According to r2SCAN meta-GGA, an H atom (neighbours Zn at 1.61 Å (which has 3 O), Zn at 1.72 Å (3 O); nearest O at 2.63 and 2.67 Å) at interstitial H (charge -1; as H on metal; nearest metals Zn at 1.6 Å, Zn at 1.7 Å, Ga at 3.0 Å, In at 3.1 Å and Zn at 3.1 Å) in low-density amorphous InGaZnO4 (5.24 g/cm³) (remark: such values missed their lab check, which had only other elements; a learned potential made the glass; usually not the lowest form at this charge; includes a lasting rearrangement of the glass) has a ²H NMR quadrupolar coupling parameter C_Q of 0.060 MHz and an asymmetry parameter η of the electric field gradient tensor of 0.55.

At the LAK on r2SCAN geometries level, an H atom (of a hydroxyl; nearest O at 0.972 and 2.03 Å; its O has Ga at 1.88 Å (which has 4 O), In at 2.13 Å (5 O)) at interstitial H (charge -1; as a hydroxyl; nearest metals Ga at 2.3 Å, In at 2.7 Å, Ga at 2.9 Å, In at 2.9 Å and Ga at 2.9 Å) in amorphous In-Ga-Zn oxide (In:Ga:Zn = 2:2:1) (remark: such values missed their lab check, which had only other elements; a learned potential made the glass; metals trap two of the electrons, and in HSE06 such forms are almost never as stable as charge +1) shows a ²H NMR quadrupolar coupling parameter C_Q of 0.277 MHz and an asymmetry parameter η of the electric field gradient tensor of 0.09.